Simulation summary

With rev-vdW-DF2//r2SCAN+rVV10, we obtain for Ir(111) carrying 0.25 ML fcc-site O in a (2×2) overlayer, with 11.8 F atoms per nm² adsorbed (1.02 nm² cell) (remark: a rebuilt layer, which a real surface needn't reach; r2SCAN+rVV10 missed its lab check on level shifts; r2SCAN+rVV10's magnetism here may be an artefact) a work function Φ of 8.49 eV and a work function change relative to the unmodified surface of 2.65 eV.
Calculations on a free-standing [0001] nanowire (d = 0.61 nm) of vanadium silicide (VSi2) (P6222) (15 atoms per repeat, as V5Si10) with r²SCAN (remark: this method missed its lab check on elements' work functions; partly reconstructed from the ideal cut; magnetic here, unlike the bulk, perhaps spuriously) yield a work function of 4.84 eV.
Calculations on a self-supporting film (orientation (10-10), thickness 1.2 nm) of niobium silicide (NbSi2) (P6222) (17 atomic layers, both faces Si-terminated and cut 0.66 Å above the next Si layer) with PBEsol on rescaled r2SCAN geometries (remark: this method missed its lab check on elements' work functions) yield a work function of 4.42 eV.
With r²SCAN, we obtain for a free-standing [001] nanowire (d = 1.28 nm) of titanium silicide (TiSi2) (Fddd) (with a the shortest axis and c the longest, 78 atoms per repeat, as Ti26Si52) (remark: this method missed its lab check on elements' work functions; partly reconstructed from the ideal cut; magnetic here, unlike the bulk, perhaps spuriously) a work function of 3.85 eV.
Calculations on initially bare ZrN(100), after adsorbing 4.8 H per nm² (0.84 nm² cell) with r2SCAN+rVV10 (remark: a rebuilt layer, which a real surface needn't reach) yield a work function Φ of 3.67 eV and a work function change relative to the unmodified surface of 1.39 eV.
Calculations on an adlayer of CoCp on Co/Si-terminated CoSi2(110) (1.62 nm² cell) with rev-vdW-DF2 yield a Φ at 4.3 adsorbates per nm² of 4.15 eV and a mean net charge per adsorbate from Bader analysis, coverage 4.3 per nm² of -0.19 e.